Calculated properties

rhombohedral Sc8P3NS4 [R-3m]; r2SCAN; worst-axis resistivity scaling figure of merit ρ0 × λ: 23.6 ×10⁻¹⁶ Ω m²
orthorhombic TiNbP [Pnma]; r2SCAN; worst-axis resistivity scaling figure of merit ρ0 × λ: 26.6 ×10⁻¹⁶ Ω m²